Calculated properties

| Crystal | Symmetry | Case | Functional | Remark | Result |
|---|---|---|---|---|---|
| regular O atom near the interface of HfO2 on Si(001) | - | 1.2 Å into the amorphous HfO2 from interface 2, the lower (001) face of Si against HfO2, total charge +1, reaction: H in a bond of the channel → H on the interface's O | r2SCAN + harmonic transition-state theory | one path at one site in one model; only H's modes are counted; no tunnelling; not checked against measurements | kinetic isotope effect on the reverse rate constant, k_H/k_D, at 125 °C 5.3; kinetic isotope effect on the reverse rate constant, k_H/k_D, at 400 °C 2.8 |
| initially bare bixbyite In2O3(111), after replacing 3.4 O per nm² by 2 F each | - | 1.78 nm² cell | r2SCAN+rVV10 | - | number of broken back bonds per cell 0 |
| otherwise clean GaN(10-10), with one Si atom in the nearest like top site that isn't bonded to the site | - | reaction CH3* + H* → CH4(g) (recombinative desorption) at two bonded surface atoms (Ga-CH3 and N-H), 1.32 nm² cell | RPBE//r2SCAN+rVV10 | not checked against measurements | net reaction energy to the desorbed, separated products 1.11 eV; ΔE_rxn (adsorbed products, before desorption) 1.24 eV; desorption energy of the gas-phase product -0.12 eV |
| product complex of the gas-phase protolysis Rh(MeCp)(chd) + CH3SH → Rh(CH3S)(chd) + MeCpH | - | singlet; MeCpH: 1-methylcyclopentadiene, chd: 1,3-cyclohexadiene | PW6B95-D3(BJ)//ωB97X-D3(BJ) | not checked against measurements | ΔH(298 K) relative to separated reactants 27.2 kJ/mol |
| AlH(N(CH3)2) adsorbed on Al-terminated Ni2Al3(10-11) | - | - | optB88-vdW//rev-vdW-DF2 | the same calculation in rev-vdW-DF2 missed its lab check | ΔE_form (ref. Al(s), CH4(g), NH3(g), H2(g)) 0.05 eV |
| Si0.5Ge0.5(100)-2×1 with 1 ML of H (one on every dimer atom) | - | Al atom (in C4H10AlO; bonded to O and C, and to Si of the surface) of the adsorbed product of the step Si-H* + AlMe2(OiPr) → Si-AlMe(OiPr)* + CH4, surface concentration Γ = 0.82 nm⁻² | PBEsol ΔSCF on r2SCAN+rVV10 geometries | its lab check passed, but had no case like this; one random arrangement of the alloy; its calibration, in a metal, may not carry over; the product may have lower forms | Al 2p3/2 binding energy (referenced to the vacuum level of the adsorbate-free surface, calibrated to one measured line) 78.02 eV |
| zinc-blende gallium phosphide | F-43m | O–Zn complex (OP–ZnGa), net charge 0 e | r2SCAN meta-GGA | - | avg. Bader charge (3 Ga sites, 2.8 Å from defect center) 1.01 e; avg. Bader charge (3 P sites, 3.0 Å from defect center) -0.81 e; avg. Bader charge (2 P sites, 3.9 Å from defect center) -0.80 e; avg. Bader charge (2 Ga sites, 4.0 Å from defect center) 0.80 e; avg. Bader charge (3 P sites, 4.8 Å from defect center) -0.80 e; avg. Bader charge (3 Ga sites, 4.9 Å from defect center) 0.79 e |
| rhombohedral LAO | R-3c | Si–vacancy complex (SiAl–VLa), lowest formation energy configuration for each q | HSEsol | rough, as the host's stress is far from linear; its two charges lie on unlike sites or axes; not checked against measurements | pressure coefficient of the energy separation from the VBM up to the (-1/-2) level -3 meV/GPa; pressure derivative of the (-1/-2) level depth below the conduction-band minimum -8 meV/GPa |
| ligand exchange in water (C2H6O2 + [Ce(H2O)8]³⁺ ⇌ [Ce(C2H6O2)(H2O)6]³⁺ + 2 H2O) | - | ligand, in any protonation state: ethylene glycol | r2SCAN-D4/SMD//B3LYP-D4 with 12 explicit outer waters | the same calculation in ωB97M-V/SMD missed its lab check; the method's mean absolute error on like measurements is 2.9 log units; Ce's f orbital was held fixed, which can move it by several kJ/mol | log10 of the complex formation constant at 25 °C 2.8 |
| 4H-SiC(000-1) surface with every top-layer C capped by one H, after 12.2 H per nm² are exchanged for F | - | 0.98 nm² slab cell | r2SCAN+rVV10 | a rebuilt layer, which a real surface needn't reach; on the hexagonally stacked one of this polytype's two terraces | mean Bader charge of added F bonded to 1 Si -0.85 e; average F–Si distance for added F with 1 bonded Si neighbours 1.582 Å |
| diffusion of the pair of substitutional S and a vacancy on Al sites along the Σ3 (111)[1-10] symmetric tilt grain boundary in CsCl-type RhAl | - | - | DFT (PBEsol) | not checked against measurements | activation energy for migration along [1-10] 1.46 eV; activation energy for migration along [11-2] 1.46 eV; migration barrier along the easiest direction, referenced to bulk -0.66 eV; migration barrier in the easiest direction minus the bulk's, plus the segregation energy -2.68 eV |
| diffusion of subsurface H toward the Al/Ir-terminated IrAl(110) surface | - | least tightly bound of 5 adsorbed H per cell (9.8 per nm²), returning to its most stable surface site from its most stable site up to 2.15 Å below, with the others kept on the surface | BEEF-vdW on rescaled rev-vdW-DF2 geometries | not checked against measurements; the saddle leads to a state with another adatom moved; not the effective barrier, as the route passes a lower minimum that would trap the atom | E_TS − E_IS without zero-point energy 0.12 eV |
| interstitial C near the interface of SiO2 on 4H-SiC(1-100) | - | 6.2 Å into the 4H-SiC from interface 2, bonded to 1 C + 2 Si at charge +2, bonded to 4 Si at charge -2 | HSE06 hybrid DFT | one site in one model; shallow levels aren't counted; the defect moves or rebonds away from this site; its depth differs with its charge | stable charge state q at E_F = E_V (4H-SiC) 2 e; q at E_F = E_CBM (4H-SiC) -2 e |
| rutile tin dioxide | - | Rh at the Sn position (RhSn), μ_tot(q = +1) = 2 μB, μ_tot(q = 0) = 1 μB | HSE06 + one-dimensional multiphonon theory | other routes probably dominate; depends on where the coupling is taken; such values missed their lab check badly, and real capture can be far faster | σ_p (direct multiphonon, 300 K, q = 0) 2.5e-20 cm²; σ_p (direct multiphonon, 150 K, q = 0) 3.1e-20 cm²; σ_p (direct multiphonon, 450 K, q = 0) 2.3e-20 cm²; nonradiative hole capture coefficient at 300 K, direct multiphonon emission, for a centre initially in charge state 0 2.4e-13 cm³/s; E_a of the hole-capture cross-section σ_p(T) around 300 K (initial charge state q = 0) -0.01 eV |
| monoclinic hafnia | P2_1/c | C–Y complex (CO–YHf), charge +2, spin 1/2, on the O site with 3 Hf at a mean 2.08 Å, about C1 symmetry, nucleus: O with 1 C at 1.37 Å, 1 Hf at 2.12 Å and 1 Y at 2.29 Å, 1.37 Å from the atom with the most spin | HSE06 hybrid DFT | - | p-projected spin magnetization within the atom's PAW sphere 0.090 electrons |
| hydroxylated (0001) surface of wurtzite ZnO with 5.6 bridging OH groups per nm² | - | band of the Zn-O stretch of O bonded to Hf and Zn (mixed with the Zn-O stretch of OH bonded to Hf and Zn; one mode per cell) at the reacting site after the step O-H* + HfCl4 → O-HfCl3* + HCl, 1.1 nm² per periodic cell | r2SCAN+rVV10 | such values missed their lab check in r2SCAN+rVV10; the slab has an unscreened polarization field; the product may have lower forms | harmonic frequency 461 cm^-1; harmonic wavenumber with deuterium substituted for hydrogen 457 cm^-1 |
| clean W(110) | - | ordered monolayer of C6H6O (R-OH → RO* + ½ H2, R = phenyl), 4.72 molecules per square nanometre, with 2 in the computational cell | rev-vdW-DF2 | this kind of calculation missed its lab check; a ring has leant over, and binds through its carbons | adlayer thickness from the outermost atom of the uncoated surface to that of the adsorbates, disregarding hydrogen 4.3 Å |
| zinc-blende ZnS | F-43m | Ge on Zn's site, net spin 0 μB at charge +2 and 1 μB at charge +1 | HSE06 hybrid DFT | such values missed their lab check | Franck–Condon relaxation energy in charge state +2 after a vertical transition from charge state +1 0.81 eV; Huang–Rhys factor S for relaxation in charge state +2 from the geometry of charge state +1 22; ħω_eff, charge state q = +2, along the +2/+1 configuration coordinate 36 meV; Franck–Condon relaxation energy in charge state +1 after a vertical transition from charge state +2 0.82 eV; Huang–Rhys factor S for relaxation in charge state +1 from the geometry of charge state +2 25; ħω_eff, charge state q = +1, along the +2/+1 configuration coordinate 32 meV |
| bare (100) face of TiN | - | adsorbed product of the step H2S → SH* + H* (H2S dissociates at a bond to H), surface concentration Γ = 0.86 nm⁻² | r2SCAN on r2SCAN+rVV10 geometries | the product may have lower forms | work function Φ of the adsorbate/substrate system 3.77 eV |
| amorphous In-Zn-O with In:Zn = 1:1 | - | O atom (bonded to 3 In and 2 Zn; to 3 In without the defect; 3.49 Å from the defect) at an O vacancy with one H 4.1 Å away (charge -1; as H on metal; the missing O was bonded to 2 In and 2 Zn; the metals nearest to the vacant site are Zn at 1.6 Å, In at 1.8 Å, In at 2.5 Å, In at 3.1 Å and Zn at 3.3 Å) | r2SCAN meta-GGA | not checked against measurements; a learned potential made the glass; metals trap two of the electrons, and in HSE06 such forms are almost never as stable as charge +1; without the cell's charged background, about 0.2 eV higher per unit of positive charge; with the core hole its sign may differ | O 1s XPS binding energy shift (initial-state approximation) referenced to the mean of all O sites in the defect-free film -0.67 eV; defect-induced initial-state shift in the O 1s binding energy of the same atom -0.21 eV |
| reaction of the HF2⁻ anion with SiF3–Ge(GeH3)3 (model compound for SiGe) that cleaves the Si–Ge linkage in water | - | 1 M etchant, 3 more waters treated explicitly, associative channel | ωB97M-V/SMD//B3LYP-D4 | this method missed its lab check; no saddle was found, so a constrained structure stands in for it | electronic energy of the first transition state (Si-F bond formation) relative to the separated reactants -30.3 kJ/mol |
| CH2CCHCO(a) → CHCCHCO(a) + H(a) on RuAl(110)-Al/Ru | - | - | RPBE//rev-vdW-DF2 | not checked against measurements | reaction energy relative to isolated adsorbed species, without coadsorbate interactions -0.58 eV |
| wurtzite gallium nitride | P6_3mc | Ge–P complex (GeGa–PN), charge +1, Cs symmetry, local vibrational mode: the 2nd highest of 3, in a phonon gap | PBEsol at r2SCAN's lattice | its lab check passed, but had no case like this | harmonic vibrational frequency 457 cm^-1 |
| corundum (aluminum oxide) | - | Nb at the Al position (NbAl), charge -1, spin 3/2, about C3 symmetry, nucleus: Al with 6 O at 1.87 to 1.98 Å, 2.68 Å from the atom with the most spin | DD-PBE0 on HSE06 geometries | the isotropic part lacks core polarization | ²⁷Al isotropic hyperfine coupling constant -3.69 MHz; ²⁷Al anisotropic hyperfine constant b (A∥ = a + 2b) 1.02 MHz |